Ba3MgRhO6 (R-3c, No. 167) was studied in r2SCAN, where its size of the Mg NMR quadrupolar coupling CQ equals 7.93 MHz, its highest NQR transition frequency for Mg equals 2.37 MHz, its Vzz(Rh) equals -16.6 ×10²¹ V/m², its EFG asymmetry parameter η at the Rh site equals 0.23, its Vzz(O) equals 8.62 ×10²¹ V/m² and its EFG asymmetry parameter η at the O site equals 0.20.
CuZr4Se8 (F-43m, No. 216) was studied in r2SCAN, where its CIELAB lightness equals 67, its a* (CIELAB colour) equals 1, its CIELAB b* (+ yellow, − blue) equals 10 and its metric chroma C*ab equals 10.
LaAl2CmO6 (Imm2, No. 44) was studied in r2SCAN shifted to the HSE06 gap, where its long-wavelength refractive index equals 2.04, its optical dielectric constant equals 4.15, its index of refraction at 589 nm equals 2.07, its optical birefringence (λ → ∞) equals 0.027, its double refraction for 589 nm light equals 0.028 and its Abbe coefficient equals 47.
Sc4Cu2AgGa (R-3m, No. 166) was studied in r2SCAN, where its DOS at EF equals 0.67 per eV per atom.
Within r2SCAN, TiMn3Co4 (Im-3m, No. 229) is found to have a Vzz(Ti) of 0.00 ×10²¹ V/m², a Vzz(Mn) of 0.96 ×10²¹ V/m², an EFG asymmetry parameter η at the Mn site of 0.00, a size of the Mn NMR quadrupolar coupling CQ of 7.68 MHz, a highest NQR transition frequency for Mn of 2.30 MHz and a Vzz(Co) of 3.47 ×10²¹ V/m².
SrGd2O4 (Fd-3m) was studied in r2SCAN, where its ⟨μ_spin(Gd)⟩ including induced moments equals 7 μB.
Ag3Zn8Ga2 (R-3m, No. 166) was studied in r2SCAN, where its silver 4d density of states at the Fermi energy per eV per silver atom equals 0.042, its zinc 3d density of states at the Fermi energy per eV per zinc atom equals 0.008, its gallium 4s density of states at the Fermi energy per eV per gallium atom equals 0.096 and its gallium 4p density of states at the Fermi energy per eV per gallium atom equals 0.51.
Sc2Nb3Ge4 (Pnma, No. 62) was studied in r2SCAN, where its number of electrons in occupied 4p states per Ge atom equals 3.0 and its occupied Ge 4p band center relative to the Fermi level equals -3.12 eV.
Sc5Si2As (I4/mcm, No. 140) was studied in r2SCAN, where its magnetic moment on the arsenic atom equals -0.05 μB.
UPuNiPt (F-43m, No. 216) was studied in r2SCAN, where its plasma frequency ωp equals 2.05 eV, its vF,rms equals 1.84 ×10⁵ m/s and its ρλ equals 23.2 ×10⁻¹⁶ Ω m².
Li3Y2USe6 (C2/m, No. 12) was studied in HSE06, where its theoretical band gap Eg equals 1.02 eV.
Within r2SCAN+rVV10, Bi2TeI (R-3m) is found to have a me* of 0.11 m_e.